HSE06-D3(BJ)//r2SCAN+rVV10 run on ZrF4 (bulk) (C2/c), etch reaction ZrF4(s) + pyridine(g) → ZrF4(py)(g) (py = pyridine) (remark: only r2SCAN+rVV10 has a lab check's verdict) finished: ΔE_overall per atom removed = 1.22 eV
rev-vdW-DF2//r2SCAN+rVV10 run on bulk Al2O3 (R-3c), etch reaction 1/2 Al2O3(s) + 3 Hhfac(g) → Al(hfac)3(g) + 1.5 H2O(g) (remark: only r2SCAN+rVV10 has a lab check's verdict) finished: ΔE_overall per atom removed = -0.56 eV
r2SCAN+rVV10 run on amorphous HfO2 with 6.7 F/nm², reaction Hf* + 4 F* + 4 HBr(g) → Hf vacancy + HfBr4(g) + 4 HF(g) at a top Hf atom (originally bonded to 5 F and 1 O), 1.19 nm² cell (remark: this method missed its lab check on which materials etch; one patch of a glass that a learned potential made; the surface is metastable, as it has a lower form) finished: ΔE_overall per atom removed = 5.07 eV
ωB97M-V//r2SCAN+rVV10 run on (100) surface of β-ZrF4, reaction Zr* + 4 F* + 3 CH3OH(g) → Zr vacancy + ZrF(OCH3)3(g) + 3 HF(g) at a top Zr atom (originally bonded to 6 F), 1.54 nm² cell (remark: r2SCAN+rVV10 missed its lab check on which materials etch) finished: ΔE_overall per atom removed = 4.78 eV
rev-vdW-DF2//r2SCAN+rVV10 run on bare wurtzite ZnO(10-10), reaction Zn* + 2 HCl(g) + 2 NMe3(g) → Zn vacancy holding 2 H + ZnCl2(NMe3)2(g) at a top Zn atom (originally bonded to 3 O), 1.34 nm² cell (remark: not checked against measurements) finished: ΔE_overall per atom removed = -3.12 eV
HSE06-D3(BJ)//r2SCAN+rVV10 run on amorphous-state HfF4, reaction Hf* + 4 F* + 2 CH3OH(g) → Hf vacancy + HfF2(OCH3)2(g) + 2 HF(g) at a top Hf atom (originally bonded to 6 F), 1.39 nm² cell (remark: r2SCAN+rVV10 missed its lab check on which materials etch; one site of one small amorphous model) finished: ΔE_overall per atom removed = 3.44 eV
RPBE//r2SCAN+rVV10 run on 5-coordinate surface site on α-AlF3(01-12), reaction Al* + 3 F* + 2 HCOOH(g) → Al vacancy + AlF(HCOO)2(g) + 2 HF(g) at a top Al atom (originally bonded to 5 F), 1.92 nm² cell (remark: r2SCAN+rVV10 missed its lab check on which materials etch) finished: ΔE_overall per atom removed = 3.35 eV
RPBE//r2SCAN+rVV10 run on LaF3 (bulk) (P-3c1), etch reaction LaF3(s) + 2 N2H4(g) → LaF3(N2H4)2(g) (remark: only r2SCAN+rVV10 has a lab check's verdict) finished: ΔE_overall per atom removed = 1.11 eV
RPBE//r2SCAN+rVV10 run on MgF2(110), reaction Mg* + 2 F* + 2 CO(g) → Mg vacancy + MgF2(CO)2(g) at a top Mg atom (originally bonded to 5 F), 1.58 nm² cell (remark: not checked against measurements) finished: ΔE_overall per atom removed = 3.77 eV
rev-vdW-DF2//r2SCAN+rVV10 run on fivefold-coordinated site on GaF3(01-12), reaction Ga* + 3 F* + HNMe2(g) → Ga vacancy + GaF2(NMe2)(g) + HF(g) at a top Ga atom (originally bonded to 5 F), 2.01 nm² cell (remark: r2SCAN+rVV10 missed its lab check on which materials etch) finished: ΔE_overall per atom removed = 3.92 eV
r2SCAN+rVV10 run on fluorinated monoclinic ZrO2(-111), with 18.0 F per nm², reaction Zr* + 4 F* + 3 Si(CH3)3(OCH3)(g) → Zr vacancy + ZrF(OCH3)3(g) + 3 SiF(CH3)3(g) at a top Zr atom (originally bonded to already come out onto the surface, 6.4 Å from its site, and has 6 F), in a rebuilt form of the surface, 1.33 nm² cell (remark: this method missed its lab check on which materials etch; the surface has many rebuilt forms, and lower ones may exist; the surface is metastable, as it has a lower form) finished: ΔE_overall per atom removed = 2.25 eV